First-principles data

Task: estimate the SCAN+rVV10 result for VHg (space group Pm-3m, no. 221) (remark: not the ground state).
Answer: net spin moment 1.29 μB per atom

Q: What does HSE06 give for tetragonal KMnF3 (space group I4/mcm, no. 140) (-3% uniaxial strain along [001]) (remark: not the ground state)?
A: The calculated energy band gap is 3.67 eV.

Task: estimate the HSE06+D3(BJ) result for C5H3Br2N (space group Fmm2, no. 42).
Answer: conduction-band effective mass 2.19 m_e

Q: What does HSE06+BSE give for CH3N3O2Se (space group P-1, no. 2) (+0.8% biaxial strain in the (010) plane)?
A: The lowest direct exciton binding energy is 3.318 eV and the optical gap (lowest bright exciton) is 3.070 eV.

Task: estimate the PBEsol result for VCo4Ge6 (space group I-42m, no. 121).
Answer: volume 14.2 Å³ per atom

Task: estimate the PBEsol result for titanite-type CaGe2O5 (space group C2/c, no. 15) (at 4 GPa).
Answer: photon energy at which the absorption coefficient reaches 10 μm⁻¹ 4.552 eV, spectral reflectance at 589 nm 11.69 %, index of refraction n for 589 nm light 2.039, k at 589 nm 0.000, index of refraction n for 193 nm light 2.354 and k at 193 nm 0.553

Q: What does r2SCAN+rVV10 give for TiNi2Al5 (space group P2/m)?
A: The volume is 13.9 Å³ per atom.

Q: What does r2SCAN give for YCuO3 (space group R-3c, no. 167) (+1.6% biaxial strain in the (0001) plane)?
A: The cell length a is 5.503 Å, the c-axis length is 12.34 Å, the crystallographic density D_x is 6.168 g/cm³, the average nearest-neighbor distance is 2.016 Å, the smallest first-neighbour distance of oxygen is 1.955 Å and the largest O–ligand distance in the first coordination shell is 1.955 Å.

Q: What does HSE06 give for ordered Mg0.5Cd0.5MnTe2 (space group R3m, no. 160) (remark: not the ground state)?
A: The calculated energy band gap is 1.90 eV.

Q: What does HSE06 give for Hf4Ta4Ti7Mn (space group P-43m, no. 215) (on the lattice of Hf4Ta4MnRu7)?
A: The density of states N(E) averaged over approximately E_F ± 0.4 eV is 1.075 states/eV per atom.

Task: estimate the M11-L result for ordered Mg0.4Cd0.4Zn0.2Te (space group R3m, no. 160).
Answer: calculated minimum direct energy gap 0.650 eV

Task: estimate the PBEsol result for InTe (space group Fm-3m) (-1.2% uniaxial strain along [111]).
Answer: density of states N(E) averaged over approximately E_F ± 0.2 eV 0.449 states/eV per atom, Fermi velocity averaged over the Fermi surface 10.34 10⁵ m/s, elastic strain energy 0.598 meV atom⁻¹ and uniaxial stress σ (positive in tension) -0.463 GPa

Q: What does r2SCAN+D3(BJ) give for YLuCl2Br4 (space group C2, no. 5) (+1.5% biaxial strain in the (001) plane)?
A: The volume is 33.6 Å³ per atom.

Q: What does HSE06 give for Co3NiAl6 (space group Amm2, no. 38) (on the lattice of Ru3NiAl6)?
A: The net spin moment is 0.32 μB per atom.

Task: estimate the DD-PBE0 result for RbKS (space group Pnma, no. 62).
Answer: calculated minimum direct energy gap 4.196 eV

Task: estimate the GFN1-xTB (tight binding) result for Pb4CdTe5 (space group C2/m, no. 12).
Answer: volume 30.0 Å³ per atom

Q: What does PBEsol give for CaRh3Ga2 (space group P6/mmm, no. 191)?
A: The E_f is -0.63 eV atom⁻¹.

Task: estimate the optB88-vdW result for Pd2PtC2 (space group C2, no. 5) (-1.5% biaxial strain in the (010) plane).
Answer: density of states N(E) averaged over approximately E_F ± 0.2 eV 0.438 states/eV per atom

Q: What does PET-OMat-S (machine-learned potential) give for Mn3Ru3Pt2Ni2 (space group P4mm) (remark: not the ground state; without LO-TO splitting)?
A: The highest-frequency Γ mode without LO–TO splitting is 250 cm^-1.

Q: What does r2SCAN-L give for Ta5Mn4Ni (space group P4/mmm, no. 123) (at 8 GPa)?
A: The calculated energy band gap is 0.00 eV.

Q: What does r2SCAN give for AgCu3 (space group Pmmn, no. 59) (on the lattice of AgAl3)?
A: The average nearest-neighbor distance is 2.558 Å and the mean Cu-site bond distance (CN = 12) is 2.789 Å.

Task: estimate the rSCAN result for WAlO4 (space group Immm, no. 71) (at 20 GPa) (remark: doubtful: the cells may differ in a second way, such as a distortion that only some of them made, so their differences needn't come from the stated change).
Answer: density of states N(E) averaged over approximately E_F ± 0.4 eV 0.462 states/eV per atom

Task: estimate the HSE06 result for stannite Cu2HgSnS4 (at 2 GPa).
Answer: photon energy at which the absorption coefficient reaches 10 μm⁻¹ 1.877 eV, spectral reflectance at 589 nm 28.53 %, index of refraction n for 589 nm light 3.167, k at 589 nm 0.600, index of refraction n for 193 nm light 2.256 and k at 193 nm 1.655

Task: estimate the r2SCAN result for ScAuAg (space group I4mm, no. 107).
Answer: compression modulus 114 GPa